With PBEsol, we obtain for KTlCl2 (potassium thallium chloride) [P4/mmm, no. 123] (remark: doubtful: it includes the strain energy of another functional's geometry) a mixing energy relative to KCl and TlCl in the Fm-3m structure of -6.809 meV/atom.